Calculated properties

Task: estimate the r2SCAN result for the (110) facet of monoclinic CuLa$_3$O$_6$ (P2/m) (6.3 Å thin film).
Answer: surface energy 0.8 J/m²